Simulation summary

1. potassium lanthanum cerium sulfide (K3La2CeS6) in No. 12: r²SCAN+rVV10 theoretical band gap 0.9 eV
2. Ti3Ga2Al in C2/c: DFT-r2SCAN theoretical band gap 0.0 eV